We ran PBEsol on r²SCAN geometries on an extra Si atom in amorphous Ta2N (relaxed from the largest voids, mean over sites) (remark: the same calculation in r2SCAN missed its lab check; a learned potential made the glass; the glass settled further at some sites; single hops understate the barrier to diffusion) and found that its energy barrier of the most facile single hop is 2.18 eV and its dissolution energy at the saddle point of the lowest-barrier hop, relative to bulk Si is 1.46 eV.